Computed values

When the Vac_S defect in orthorhombic AgHg2BS4 (space group Pmn21, No. 31) (site 4b at 0.21 0.68 0.58, in the growth that favours it most) is calculated with r2SCAN with HSE06 band edges (remark: further charges may be stable), the energy of defect formation with the Fermi level at the gap centre is 0.34 eV.
We ran DFT-r2SCAN on the (112) surface plane of tetragonal chromium monoboride (B termination above Cr) and found that its surface relaxation Δz of the outer B atoms (relative to the slab center, outward positive) is -0.03 angstrom.
When the (110) surface plane of cubic Cd4Te3Se (space group P-43m, No. 215) (Cd2TeSe termination above Cd, from the bulk band edges) is calculated with r2SCAN+rVV10, the electron affinity is 4.55 eV.
We ran DFT-r2SCAN on the (001) surface plane of tetragonal TbAg2Si2 (space group I4/mmm, No. 139) (a half-occupied layer of Ag termination above Si) and found that its surface relaxation Δz of the outer Ag atoms (relative to the slab center, outward positive) is -0.48 angstrom.
When the (102) surface plane of tetragonal CaNiGa6 (space group P4/mmm, No. 123) (Ga termination above 2 Ga) is calculated with DFT-r2SCAN, the electron work function is 4.32 eV.
When a statistically disordered mixed crystal of GdxCa1−xTiO3 (x = 0.5) (space group Pnma, No. 62) is calculated with r2SCAN+U, the average magnitude of the local Gd spin moment (atomic spheres) is 6.84 μ_B and the average magnitude of the local Ti spin moment (atomic spheres) is 0.35 μ_B.
We ran DFT-HSE06 on Ga vacancy in GaAl4P5 (space group Imm2) and found that its (3+/+) level relative to the valence band maximum is 0.79 eV, its (3+/+) level's depth below the conduction band minimum is 1.49 eV, its (+/−) level relative to the valence band maximum is 1.25 eV, its (+/−) level's depth below the conduction band minimum is 1.02 eV, its (−/2−) level relative to the valence band maximum is 1.27 eV and its (−/2−) level's depth below the conduction band minimum is 1.01 eV.
When the (101) surface plane of orthorhombic HoPtAl (space group Pnma, No. 62) (HoPt termination above Ho) is calculated with DFT-r2SCAN, the surface energy σ is 1.41 J m-2.
We ran DFT-HSE06 on the (101) surface plane of orthorhombic MgSe2 (space group Pnnm, No. 58) (Se termination above Mg, from the bulk band edges) and found that its electron affinity is 3.88 eV.
When the Y_Zr defect in monoclinic HZO (HfZrO4) (space group Pc, No. 7) (an ordered alloy) is calculated with PBE0 (remark: the host may rearrange around Y_Zr(+1)), the (+/0) level relative to the valence band maximum is 0.80 eV.
We ran r2SCAN with HSE06 band edges on the Vac_Ga defect in monoclinic Ag2Ga2Se3S (space group C2, No. 5) and found that its no. of unpaired electrons for defect charge +2 is 1, its no. of unpaired electrons for defect charge +1 is 0.00, its no. of unpaired electrons for defect charge 0 is 1, its no. of unpaired electrons for defect charge -1 is 0.00 and its no. of unpaired electrons for defect charge -3 is 0.00.
When the (001) surface plane of orthorhombic ZrIr (space group Cmcm, No. 63) (ZrIr termination above ZrIr) is calculated with DFT-r2SCAN, the electron work function is 4.12 eV.
When a dilute solid solution of chromium in tetragonal SnGe3 (space group P-4m2, No. 115) is calculated with DFT-r2SCAN (remark: it replaces Ge), the solution enthalpy at the solid solubility limit is 1.47 eV, the ΔV on adding the solute is 0.3 Å³ per solute atom and the impurity moment μ_imp is 3.1 μ_B.
We ran r2SCAN+rVV10 on triclinic Hg(PF6)Br (space group P1, No. 1) and found that its shortest P–F distance is 1.58 angstrom, its shortest Hg–F distance is 2.47 angstrom and its shortest Hg–Br distance is 2.53 angstrom.
When the O_As–O_As center in zinc-blende gallium(III) arsenide is calculated with DFT-HSE06 (remark: the host may rearrange around O_As–O_As(0); shallow levels aren't counted), the min. stable charge state is 0 e.
We ran DFT-HSE06 on the N_O defect in monoclinic TiSnO4 (space group Cm, No. 8) (site 2a at 0.79 0 0.45) and found that its (0/−) level relative to the valence band maximum is 1.76 eV and its (0/−) level's depth below the conduction band minimum is 1.91 eV.
When the Mg_Tm defect in orthorhombic CsTmZnTe3 (space group Cmcm, No. 63) is calculated with r2SCAN+rVV10 with HSE06 band edges (remark: further charges may be stable), the number of unpaired electrons outside 4f shells in charge state 0 is 1 and the number of unpaired electrons outside 4f shells in charge state -1 is 0.00.
When a statistically disordered mixed crystal of Sc3.875As0.125C3 (space group I-43d, No. 220) is calculated with DFT-HSE06, the band gap from the valence band maximum to the conduction band edge near k = (0.44, 0.02, 0) is 1.31 eV, the band gap from the valence band maximum to the conduction band edge near k = (0.31, 0.14, 0) is 1.32 eV, the band gap from the valence band maximum to the conduction band edge near k = (0.92, 0.08, 0.08) is 1.38 eV and the band gap from the valence band maximum to the conduction band edge near k = (0.74, 0.26, 0.26) is 1.42 eV.
When the (110) surface plane of monoclinic LiSr3IrO6 (space group C2/c, No. 15) (O termination above LiSr) is calculated with DFT-r2SCAN, the electron work function is 3.67 eV.
When the (101) surface plane of tetragonal DyZn12 (space group I4/mmm, No. 139) (Zn termination above 4 Zn and, on the other side, Zn termination above DyZn4) is calculated with DFT-r2SCAN, the averaged surface energy E_surf is 1.08 J m-2 and the average of the principal surface stresses (mean of both faces, tension positive) is 0.7 N/m.
When the (110) surface plane of orthorhombic Ba2ZnBi2 (space group Ibam, No. 72) (Ba termination above Bi, from the bulk band edges) is calculated with DFT-HSE06, the electron affinity is 2.06 eV.
We ran DFT-r2SCAN on a neutral Ti vacancy in ZrTi2N (space group Cmmm) (Ti-rich) and found that its defect formation energy is 3.90 eV.
We ran DFT-HSE06 on the (110) surface plane of orthorhombic BaMg2Ti2O7 (space group Imm2, No. 44) (a half-occupied layer of O termination above MgO, from the bulk band edges) and found that its electron affinity is 3.23 eV.
When the (001) surface plane of tetragonal YCu2Ge2 (space group I4/mmm, No. 139) (Ge termination above 2 Cu) is calculated with DFT-r2SCAN, the electron work function is 4.74 eV.